Simulation summary

r2SCAN+rVV10 gives CH2 adsorbed on bare monoclinic HfO2(-111) (coverage 0.76 per nm², intact) (remark: a bond of the surface opens) a shortest adsorbate–surface C–Hf distance of 2.30 Å, a shortest adsorbate–surface C–O distance of 1.49 Å and a largest Δd(C-H) on adsorption of 0.019 Å.